Simulation summary

We ran r2SCAN+D3(BJ)-ATM on substitutional fluorine on the oxygen site (site 3 of 4) in orthorhombic V2TiMoO8 [Cmm2] (1 in 16) (remark: doubtful: it includes the strain energy of another functional's geometry) and found that its substitution energy is -1.00 eV.

When the (110) surface of VFeGa [I4mm] (10.0 Å film) is calculated with r2SCAN+rVV10, the E_vac − EF is 4.79 eV.